Crystal; Space group; Case; Method; Remark; Result; experiment
calcium fluoride (CaF2); P4_2/mnm, tetragonal; -; RPA@r²SCAN; -; energy of formation -4.11 eV per atom; CaF2 (fluorite, Fm-3m): formation enthalpy = -1219.6 kJ/mol (298.15 K)
L12 Au3Cu; -; under biaxial strain of +2% in the (110) plane; DFT-HSE06; without LO-TO splitting; top optical phonon 157 cm⁻¹; -
Al4NP2As; Pmm2, orthorhombic; -1% [001] uniaxial strain; DFT (LDA); -; "energy relative to the unstrained cell 0.424 meV/atom; uniaxial stress, positive in tension -0.728 GPa"; -
FeGa; Pm-3m, cubic; -; DFT (LDA); -; "density of states within about 0.2 eV of the Fermi level 1.128 states/eV per atom; mean Fermi velocity 2.939 10⁵ m/s; spin polarisation near the Fermi level -69.25 %; largest spin moment on one atom 0.654 μB"; -
Ta2VSiC4; P3m1, trigonal; -; DFT-HSE06; -; energy of formation 0.02 eV per atom; -
CoIr7; Fm-3m, cubic; -; TM; -; volume 13.8 Å³ per atom; -
LuInSe2; Cm, monoclinic; -; DFT-r2SCAN; -; lowest optical phonon at the zone centre (negative if imaginary) 37.76 cm⁻¹; -
Al2AsSb; P3m1, trigonal; -; TM; -; hole mass (harmonic mean over directions) 0.269 m_e; -
MgGeAs2; I-42d; -; DFT-r2SCAN; -; lowest optical phonon at the zone centre (negative if imaginary) 76.94 cm⁻¹; -
Sc6N3S2O; C2/m, monoclinic; -; DFT-r2SCAN; -; "mean distance from O to its 6 nearest neighbours 2.408 Å; mean distance from S to its 6 nearest neighbours 2.537 Å"; -
calcium chloride (CaCl2); Fm-3m, cubic; -; DFT-r2SCAN; -; "lattice constant a 6.702 Å; density 2.449 g/cm³; mean distance to the nearest neighbour 2.902 Å; mean distance from Ca to its 8 nearest neighbours 2.902 Å"; CaCl2 (Pnnm): density = 2.15 g/cm³ (given as specific gravity)
Al2B3N5; R3m, rhombohedral; -2.25% biaxial (0001) strain at constant perpendicular cell length; HSE06+BSE; -; refractive index at 589 nm with excitons 2.132; -